Computed values

| formula | system | theory | remark | energy relative to the polar orthorhombic Pca2_1 film [meV per formula unit] |
|---|---|---|---|---|
| antipolar orthorhombic (Pbca) Hf0.5Zr0.5O2 with Mg on 3.12% of the cation sites and compensating vacancies on 1.56% of the O sites | clamped to the polar phase's (001) plane at -1% biaxial strain, in its own lowest orientation, one quasi-random Zr16Hf15MgO63 cell | LDA | not checked against measurements | -16.7 |
| titanium-doped ZrO2, antipolar orthorhombic phase (Pbca), dopant concentration 6.25% of cation sites | lattice-matched to the polar phase's (111) plane under +3% biaxial strain, own minimum-energy orientation, cation disorder from a single Zr30Ti2O64 SQS | r2SCAN+rVV10 | not checked against measurements; the polar phase is strongly distorted | 27.8 |
| O-deficient, Sc-doped monoclinic ZrO2 (P21/c), 6.25% of cation sites holding Sc and 1.56% of O sites empty for charge neutrality | lattice-matched to the polar phase's (001) plane under 0% biaxial strain, own minimum-energy orientation, cation disorder from a single Zr30Sc2O63 SQS | r2SCAN+rVV10 | not checked against measurements | -29.8 |
| monoclinic (P21/c) Hf0.5Zr0.5O2 with Y on 6.25% of the cation sites and compensating vacancies on 1.56% of the O sites | clamped to the polar phase's (001) plane at +2% biaxial strain, in its own lowest orientation, one quasi-random Hf15Zr15Y2O63 cell | HSE06 on r2SCAN+rVV10 geometries | not checked against measurements | -88.4 |
| antipolar orthorhombic (Pbca) Hf0.5Zr0.5O2 doped with 6.25 cat.% Sc, charge-compensated by oxygen vacancies on 1.56% of the O sites | lattice-matched to the polar phase's (001) plane under +1% biaxial strain, own minimum-energy orientation, cation disorder from a single Hf15Zr15Sc2O63 SQS | LDA | not checked against measurements | -17.7 |
| monoclinic HfO2 (P21/c) | coherent with the (011) plane of the polar phase at 0% biaxial strain, in its own most stable orientation | LDA | not checked against measurements | 69.5 |
| aluminum-doped Hf0.5Zr0.5O2 in the polar Pca2_1 phase, Al on 6.25% of cation sites with compensating V_O on 1.56% of O sites | lattice-matched to the polar phase's (001) plane under -1% biaxial strain, own minimum-energy orientation, cation disorder from a single Hf15Zr15Al2O63 SQS | r2SCAN | not checked against measurements | 0.0 |
| O-deficient, Sr-doped monoclinic HfO2 (P21/c), 3.12% of cation sites holding Sr and 1.56% of O sites empty for charge neutrality | lattice-matched to the polar phase's (111) plane under +1% biaxial strain, own minimum-energy orientation, cation disorder from a single Hf31SrO63 SQS | PBEsol | not checked against measurements | 23.8 |
| O-deficient, Gd-doped monoclinic Hf0.5Zr0.5O2 (P21/c), 6.25% of cation sites holding Gd and 1.56% of O sites empty for charge neutrality | lattice-matched to the polar phase's (111) plane under +3% biaxial strain, own minimum-energy orientation, cation disorder from a single Hf15Zr15Gd2O63 SQS | r2SCAN+rVV10 | not checked against measurements | -33.4 |
| charge-compensated Ba-doped tetragonal HfO2 (P42/nmc) with Ba on 3.12% of cation sites and vacancies on 1.56% of O sites | lattice-matched to the polar phase's (111) plane under -1% biaxial strain, own minimum-energy orientation, cation disorder from a single Hf31BaO63 SQS | LDA | the same calculation in r2SCAN+rVV10 missed its lab check; the tetragonal cell is distorted, and is tetragonal only on average | 37.4 |
| O-deficient, Y-doped monoclinic ZrO2 (P21/c), 6.25% of cation sites holding Y and 1.56% of O sites empty for charge neutrality | lattice-matched to the polar phase's (111) plane under +2% biaxial strain, own minimum-energy orientation, cation disorder from a single Zr30Y2O63 SQS | r2SCAN | not checked against measurements | -3.5 |
| non-polar orthorhombic (Pbcn) Hf0.5Zr0.5O2 with Ti on 6.25% of the cation sites | clamped to the polar phase's (001) plane at 0% biaxial strain, in its own lowest orientation, one quasi-random Hf15Zr15Ti2O64 cell | HSE06 on r2SCAN+rVV10 geometries | not checked against measurements | 14.8 |